1. indium zinc oxide (amorphous, 1 In per 3 Zn), O atom (bonded to 1 In and 4 Zn; 3.11 Å from the defect) at an O vacancy with one H 3.9 Å away (charge -1; as H on metal; the missing O was bonded to 1 In and 3 Zn; the metals nearest to the vacant site are Zn at 1.5 Å, Zn at 1.7 Å, Zn at 1.8 Å, Zn at 2.6 Å and Zn at 2.9 Å): LAK on r²SCAN geometries (remark: such values missed their lab check; a learned potential made the glass; metals trap two of the electrons, and in HSE06 such forms are almost never as stable as charge +1) C_Q(¹⁷O) 2.09 MHz
2. reaction Rh(hfac)(CO)2* → Rh(CF3C(O)CC(CF3)O)(CO)2* + H* on Rh(111) precovered with 7.6 H per nm², 1.57 nm² cell, hfac: hexafluoroacetylacetonate: r²SCAN+rVV10//rev-vdW-DF2 (remark: the same calculation in rev-vdW-DF2 missed its lab check on clean surfaces' barriers; the slab's lower magnetic state isn't used) barrier height from the adsorbed reactant to the transition state 1.43 eV, apparent activation barrier, referenced to the gas-phase reactant -2.46 eV, coverage-induced shift of the transition-state energy from its clean-surface value, both relative to the gas phase 0.31 eV
3. α-cristobalite SiO2(101) surface with 4.9 single silanol groups per nm², C atom (in C8H23OSb2Si2; bonded to 3 H and C) of the adsorbed product of the step O-Sb(OEt)2* + Sb(SiMe3)3 → O-Sb(OEt)(Sb(SiMe3)2)* + SiMe3(OEt) (earlier: Sb(OEt)3 binds at O-H and loses OEt as EtOH), surface coverage 0.61 nm⁻²: r²SCAN on r²SCAN+rVV10 geometries (remark: the product may have lower forms) Q_Bader of C (ground state) 0.00 e
4. 3C-SiC:Pb (F-43m, 1.56% of C sites, [Pb] = 7.6×10²⁰ cm⁻³), without spin-orbit coupling, periodic arrangement of neutral dopant atoms, undoped bulk r2SCAN cell dimensions: HSE06 on r²SCAN geometries (remark: not checked against measurements) theoretical mean energy of the lowest Pb p level in the gap (above the valence band edge) 0.73 eV, theoretical bottom of the lowest Pb p level in the gap (above the valence band edge) 0.72 eV, theoretical top of the lowest Pb p level in the gap (above the valence band edge) 0.74 eV, filling of the lowest Pb p level in the gap 100 %, share on Pb of the lowest Pb p level in the gap 35 %
5. six-coordinate site of α-AlF3(01-12), ligand transfer F* + SnCl4 → Cl* + SnFCl3, which hands Cl to a top Al atom (originally bonded to 6 F), 1.92 nm² supercell: r²SCAN+rVV10 zero-point energy contribution to the adsorption energy prior to reaction 0.05 eV, ΔZPE of reaction (separated reactants → separated products) -0.01 eV
6. an isolated pair of neutral Lu and Pb atoms, lowest electronic state found: scalar-relativistic r²SCAN HOMO eigenvalue at an interatomic distance of 1 Å -4.57 eV, HOMO eigenvalue at an interatomic distance of 1.1 Å -4.40 eV, HOMO eigenvalue at an interatomic distance of 1.2 Å -4.23 eV, HOMO eigenvalue at an interatomic distance of 1.3 Å -4.86 eV, HOMO eigenvalue at an interatomic distance of 1.4 Å -4.77 eV, HOMO eigenvalue at an interatomic distance of 1.5 Å -4.61 eV
7. monoclinic zirconia, substitutional Os on the Zr site (Os_Zr), charge -3, spin 1/2, about C1 symmetry, nucleus: Os with 4 O at 1.97 to 2.09 Å and 1 Zr at 2.64 Å, part of the defect and with the most spin: PBEsol on HSE06 geometries (remark: this charge is never the stable one) net spin within the atom's Voronoi cell 0.820 electrons
8. C-type yttrium oxide, substitutional F on the O site paired with substitutional Zr on the Y site (F_O–Zr_Y), charge -1, spin 1/2, on the Y site with 6 O at a mean 2.28 Å, about C1 symmetry, nucleus: Zr with 5 O at 2.07 to 2.44 Å, part of the defect, 3.94 Å from the atom with the most spin: DD-PBE0 on HSE06 geometries (remark: hardly checked against measurements for such a metal; the isotropic part lacks core polarization) anisotropic component (A∥ − A_iso)/2 of the ⁹¹Zr hyperfine tensor -0.19 MHz